{"formula": "FeOs3In12", "sg": "Amm2", "xc": "AM05", "remark": "doubtful: the gap is so narrow that the bands may be inverted", "electron band mass [m_0]": 0.83}